First-principles data

r²SCAN molecular dynamics gives the recoil ejection of AlF from the surface of (100)-oriented aluminum with 3.1 × 10¹⁴ fluorine atoms/cm² added to its bare surface (kick along the outward normal to the group AlF as a whole with ligands that it shared with its neighbours, which has 7 Al-Al and 1 F-Al bonds to the surface and whose Al lies 3.82 Å below the highest atom, 1.27 nm² cell at 0 K) (remark: not checked against measurements) an estimated outward translational kinetic energy of emitted Al2F4 far from the surface, given a recoil of 5.907 eV of 0.05 eV and an estimated outward translational kinetic energy of emitted AlF far from the surface, given a recoil of 7.201 eV of 1.71 eV. PBEsol predicts that Pca2₁ ZrO2 with 6.25% Ga on cation sites, compensated by vacancies on 1.56% of O sites ((001)-oriented film at -2% epitaxial strain, biaxial, one Zr30Ga2O63 special quasirandom structure, uniform switching in which polar layers become spacers and vice versa) (remark: not checked against measurements) has an E_reversed − E_initial (dopants fixed in place) of 28.9 meV per formula unit and a c-axis spontaneous polarization, half the polarization change on switching of 50.4 μC/cm². r²SCAN+rVV10 gives the band of the antisymmetric N-H stretch of hydrogen-bonded NH2 bonded to Si (6 modes per cell) at the reacting site before the step N-H* + HfCl4 → N-HfCl3* + HCl on β-Si3N4(10-10) with NH2 and NH coverages of 4.5 and 4.5 nm⁻² (simulation cell of 1.3 nm²) (remark: not checked against measurements) an IR intensity per cell from the dynamic dipole normal to the surface of 0.1 km/mol. RPBE//rev-vdW-DF2 predicts that the bond scission of adsorbed C2H6 that gives C2H5* and H* on tungsten (110) (remark: not checked against measurements) has an energy change of the surface reaction, each species adsorbed on its own of -0.37 eV. RPBE-D3//r²SCAN+rVV10 gives SiH(NMe2)3 adsorbed on bare wurtzite ZnO(10-10) (non-dissociative adsorption, θ = 0.75 nm⁻²) (remark: not checked against measurements; partly dissociated, with a bond stretched by over 18%; at best metastable, as a reacted form is lower in r2SCAN+rVV10) an electronic adsorption energy ΔE_ads, exothermic negative of -2.49 eV. HSE06 ΔSCF on r²SCAN+rVV10 geometries gives a surface Hf atom (bonded to 6 O, and to O of the adsorbate; 1.1 Å below the adsorbate-free surface's top heavy atom) beside reacted SOCl2 (split into ClOS (on Hf and O) and Cl (on Hf)) on bare m-HfO2(-111) surface (surface coverage 0.76 nm⁻²) (remark: its lab check passed, but had no case like this; other products may be lower; less sure for a transition metal in a compound) a Hf 4f7/2 chemical shift referenced to the substrate's own Hf 4f7/2 line of 0.26 eV. HSE06 predicts that a Cd dopant on a Sn site (Cd_Sn) in tetragonal rutile tin dioxide (M_tot = 1 μ_B at q = -1, M_tot = 0 μ_B at q = -2) has a (−1/−2) charge transition level above the VBM of 1.29 eV and a (−1/−2) charge transition level below the CBM of 1.57 eV. HSE06 gives Co on Ga's site in wurtzite GaN [P63mc] (charge +1, spin 5/2, about C3v symmetry, nucleus: Ga with 4 N at 1.93 to 1.99 Å, 3.19 Å from the atom with the most spin, mean of 3 alike) (remark: the isotropic part lacks core polarization) a gallium-69 contact hyperfine constant of -5.75 MHz and a Ga-69 dipolar hyperfine constant A_dip (A∥ = A_iso + 2A_dip) of 1.65 MHz. DD-RSH-CAM predicts that a Na dopant on a Zn site (Na_Zn) in Mg1 Se2 Zn1 [P-4m2] (ordered phase of the alloy) (remark: a lower state may be missing; this method missed its lab check) has a (+1/−1) charge transition level above the VBM of 0.68 eV and a (+1/−1) charge transition level below the CBM of 3.07 eV. r²SCAN+rVV10 gives the band of the umbrella of CH3 bonded to N (mixed with the antisymmetric deformation of CH3 bonded to N; 7 modes per cell) at the reacting site after the step Hf(NMe2)4 → Hf(NMe2)3* + NMe2* on bare (111)-oriented Ir (simulation cell of 1.0 nm²) (remark: not checked against measurements; the product may have lower forms) an IR intensity per cell from the dynamic dipole normal to the surface of 2.1 km/mol. rev-vdW-DF2//r²SCAN+rVV10 predicts that the reaction Zr* + 4 F* + 3 CH3SH(g) → Zr vacancy + ZrF(SCH3)3(g) + 3 HF(g) at a top Zr atom (originally bonded to 6 F; already out on the surface, 6.4 Å from its lattice site) on fluorinated monoclinic ZrO2(-111) surface at a F coverage of 18.0 nm⁻² (for a reconstructed variant of the surface, lateral cell area 1.33 nm²) (remark: r2SCAN+rVV10 missed its lab check on which materials etch; the surface has many rebuilt forms, and lower ones may exist; the surface is metastable, as it has a lower form) has an overall energy of reaction per atom etched of 4.71 eV. HSE06 on r²SCAN geometries predicts that an Ru atom dissolved interstitially in amorphous GeO2 (q = +3, EF = Eg/2 above the VBM, average of the lowest-energy sites of all cells) (remark: not checked against measurements; a learned potential made the glass) has a dissolution energy with respect to a free Ru atom of -2.43 eV. r²SCAN+rVV10 gives initially bare tetragonal SrTiO3(001), SrO-ended, after replacing 7.4 O per nm² by 2 Cl each (1.21 nm² cell) (remark: a rebuilt layer, which a real surface needn't reach; from a provisional projection) a mean ICOHP in the starting surface of the strontium–oxygen back bonds that remain intact, surface Sr subsequently bonded to 5 added Cl of -0.56 eV and a post-modification mean ICOHP of surviving back bonds to O at surface Sr bonded to 5 added Cl of -0.61 eV. r²SCAN+rVV10 gives the band of the N-C stretch of CH3 bonded to N (mixed with the C-C stretch of CH3 bonded to C; rock of CH3 bonded to C; one mode per cell) at the reacting site after the step Ge-H* + Hf(NEtMe)4 → Ge-NEtMe* + HfH(NEtMe)3 on Ge(100)-(2×1), with one H on each dimer atom (1.3 nm² cell) (remark: the product may have lower forms) a mean internuclear distance r of the bonds taking part in the stretch of 1.456 Å, a Cartesian interatomic force constant along the bond of 19.8 eV/Å² and an assigned motion's contribution to the vibrational band of 36 %. rev-vdW-DF2 with HSE06 band edges predicts that Ge on Al's site in Al2SbAs [P-4m2] (an ordered alloy, with the pure elements as reservoirs) (remark: not checked against measurements) has a midgap formation energy of 1.03 eV and a most stable charge state with the Fermi level at midgap of 1 e. r2SCAN gives a freestanding 0.66-nm-thick (112)-oriented thin film of niobium phosphide (NbP) [I4_1md] (6 atomic planes, different top and bottom terminations (top: Nb), ordered array of 3.4 H adatoms per nm² on the upper surface) an optimized spacing between layers 1 and 2, counted from the top surface of 0.125 Å, an optimized spacing between layers 2 and 3, counted from the top surface of 1.940 Å and an optimized spacing between layers 3 and 4, counted from the top surface of 0.374 Å. r²SCAN+rVV10//rev-vdW-DF2 gives the reaction Co(tmeda)Cl2* + AlH3* → Co(tmeda)Cl* + AlH3Cl* on Co(0001) (tmeda: tetramethylethylenediamine) (remark: this method puts whole depositions too far uphill; a bond is so stretched that an adsorbate may be little more than its pieces; a pose with a barely broken bond is lower) an energy change of the surface reaction, each species adsorbed on its own of -0.50 eV. ωB97X-D3(BJ) predicts that the transition state of the gas-phase protolysis TaH3Cp2 + CH3C(O)OH → TaH3(CH3C(O)O)Cp + CpH (on the singlet surface) has a breaking tantalum–carbon bond distance of 2.70 Å, a Mayer bond order of the scissile tantalum–carbon bond of 0.60, a breaking hydrogen–oxygen bond distance of 1.25 Å, a Mayer bond order of the scissile hydrogen–oxygen bond of 0.44, a length of the forming Ta–O bond of 2.01 Å and a Mayer bond order of the developing tantalum–oxygen bond of 0.63. ωB97M-V/SMD//B3LYP-D4 gives the aqueous oxidation of the Si-Si bond of SiH(NH2)2-SiH3 (a cluster model of silicon-rich nitride) by HO2⁻ (3 further explicit waters, etchant at 1 mol/L, multistep oxidation) (remark: this method missed its lab check) a Gibbs energy change ΔG for forming the prereaction complex from the separated reactants at 25 °C of 17.6 kJ mol⁻¹, a first transition-state free energy referenced to the reactants at infinite separation (silicon–oxygen bond formation, 25 °C) of 28.1 kJ mol⁻¹, a ΔG(INT) vs. separated reactants (adduct, 25 °C) of 4.0 kJ mol⁻¹, a TS2 free energy at 25 °C referenced to infinitely separated reactants (Si-O bond making, Si-Si and O-O bond breaking) of 30.7 kJ mol⁻¹ and a ΔGPC relative to isolated reactants (T = 25 °C) of -553.6 kJ mol⁻¹. r²SCAN on HSE06 geometries gives a Cr dopant on a Si site (Cr_Si) in sinoite (disilicon dinitride oxide) (charge -1, spin 3/2, about C1 symmetry, nucleus: Cr with 1 O at 1.84 Å and 3 N at 1.91 to 1.92 Å, part of the defect and with the most spin) (remark: not checked against measurements) a CQ(⁵³Cr) of 32.9 MHz. TASK gives interstitial O near the interface of SiO2 on Si0.75Ge0.25(001) strained to Si (2.4 Å into the amorphous SiO2 from interface 1, bonded to 2 Si at charge 0, bonded to 2 Si at charge -2) (remark: one site in one model; the defect moves or rebonds away from this site; its depth differs with its charge; the same calculation in HSE06 missed its lab check) a trap energy ET − EV for the -1/-2 transition, with respect to the Si0.75Ge0.25 valence band of 0.22 eV. rev-vdW-DF2//r²SCAN+rVV10 gives the reaction O-H* + O-Co(C5H5)* → (O)2Co* + CpH (later ligand exchange; following O-H* + CoCp2 → O-Co(C5H5)* + CpH; the grafted Co is bonded to one O and two OH of the surface) on hydroxylated α-Al2O3(0001), with 15.3 bridging OH per nm² (1.37 nm² cell) (remark: r2SCAN+rVV10 missed its lab check on barriers; a spin crossing wasn't calculated; the path ends above the lowest product, and the step's own rise may be far lower; the reference surface isn't in its lowest form; the surface rearranged as it relaxed) a ΔE‡_overall, largest rise from any state to a subsequent one, desorption step included of 2.59 eV. HSE06 on r²SCAN geometries predicts that an O atom (bonded to 1 Ga and 3 Zn; to 1 Ga and 2 Zn without the defect; 3.97 Å from the defect) at interstitial H (charge +1; as a hydroxyl; nearest metals Ga at 2.3 Å, Ga at 2.6 Å, Ga at 2.7 Å, Ga at 3.1 Å and Ga at 3.3 Å) in amorphous Ga-Zn-O with Ga:Zn = 2:1 (remark: such values missed their lab check; a learned potential made the glass; includes a lasting rearrangement of the glass; the sign means little, as η is near 1) has a ¹⁷O NMR quadrupolar coupling parameter C_Q of -3.48 MHz. PBEsol + harmonic transition-state theory on rescaled r²SCAN geometries and vibrations gives He migration by the interstitial mechanism in TiAl3 [I4/mmm] (in the fastest direction, within the (001) plane, under 1 bar of He, as if the solution stayed dilute and no compound formed) (remark: not checked against measurements) a log10 P (permeability in atoms/m/s, T = 100 °C) of -36.8, a log10 P (permeability in atoms/m/s, T = 400 °C) of -12.7 and a log10 P (permeability in atoms/m/s, T = 800 °C) of -1.5. r2SCAN predicts that a Si dangling bond (backed by two N and one O) near the interface of Si4O5N2 on Si(001) (1.9 Å into the amorphous Si4O5N2 from interface 1, total charge 0, reaction: Si-H + H2S → Si-SH + H2) (remark: one path at one site in one model; an end point may not be fully relaxed; the products have a lower arrangement; not checked against measurements) has a final-state energy EFS measured from the neutral passivated site and gas-phase H2S at infinite separation of 0.17 eV. PBEsol on HSE06 geometries gives a N dopant on an O site complexed with a Ca dopant on a Ga site (N_O–Ca_Ga) in β-gallium oxide [C2/m] (charge +3, spin 1/2, on the O site with 3 Ga at a mean 1.91 Å and the Ga site with 6 O at a mean 2.00 Å, about C1 symmetry, nucleus: Ga with 4 O at 1.78 to 2.02 Å, 2.76 Å from the atom with the most spin) (remark: the isotropic part lacks core polarization) a gallium-69 contact hyperfine constant of 68.9 MHz and a Ga-69 dipolar hyperfine constant A_dip (A∥ = A_iso + 2A_dip) of 6.80 MHz. HSE06 on r²SCAN geometries gives an O atom (bonded to 2 In and 1 Ga; to 3 In and 1 Ga without the defect; 2.45 Å from the defect) at an O vacancy holding one H (charge +1; as H on metal; the missing O was bonded to 2 In and 2 Ga; nearest metals Ga at 1.9 Å, In at 2.1 Å, In at 2.3 Å, Ga at 2.5 Å and Ga at 3.7 Å) in amorphous In-Ga oxide (In:Ga = 1:2) (remark: such values missed their lab check; a learned potential made the glass; the structure isn't a minimum in HSE06) a ¹⁷O NMR quadrupolar coupling parameter C_Q of 4.28 MHz. HSE06 gives the Ar interstitial (Ar_i) in alpha-molybdenum trioxide (remark: a lower state may be missing; the carriers may be the host's own; a less sure level; a charge may not be stable; this method missed its lab check on levels) a 0–0 transition energy for hole capture starting from charge state -1 of 3.17 eV, a lattice relaxation energy for hole capture by the -1 charge state of 0.88 eV, a mean phonon energy ħω for hole capture at q = -1 of 84 meV, a lower-bound estimate of the Huang–Rhys parameter S for hole trapping in charge state -1 of 10.5, a classical barrier for nonradiative hole capture in charge state -1 of 1.49 eV and a PL band maximum ħω_max for radiative capture of a VBM hole in charge state -1 of 2.29 eV. r2SCAN gives the (11-20) surface plane of molybdenum phosphide (MoP) [P-6m2] (WC-type structure, 16.2 Å slab, cut between atomic planes 1.62 Å apart, with Mo and P outermost on both sides, reconstructed in a cell of 3.18 × 11.21 Å) (remark: r2SCAN probably overstates the clean faces' magnetism; may depend on the slab's thickness) a work function Φ of 4.77 eV. r²SCAN on r²SCAN+rVV10 geometries predicts that the reaction Si-O + HCl → Si-Cl + H-O of one molecule with one Si-O bond in densified a-SiO2 (at a typical Si–O–Si linkage of 137°, breaking bond 1.62 Å, target Si bonded to 4 O, leaving O to 2 Si) (remark: not checked against measurements; the glass is a bond-switching model) has an energy of the pre-reaction complex relative to the gas-phase molecule and the bare glass of 1.69 eV. optB88-vdW//rev-vdW-DF2 gives the step Al(C2H5)I2* → AlI2* + C2H5* on the θ phase of CuAl2, (101) facet, Al/Cu-terminated (remark: this method puts whole depositions too far uphill) an energy change of the surface reaction, each species adsorbed on its own of 0.31 eV. transition-state theory on r²SCAN+rVV10 predicts that a single Ta adatom on Ru(0001) under 3% of biaxial tension (remark: not checked against measurements) has an adatom hop rate per path along the easy diffusion direction at 25 °C of 3400 s⁻¹, an adatom hop rate per path along the easy diffusion direction at 100 °C of 200000 s⁻¹, an adatom hop rate per path along the easy diffusion direction at 250 °C of 2e+07 s⁻¹ and an adatom hop rate per path along the easy diffusion direction at 400 °C of 2.6e+08 s⁻¹.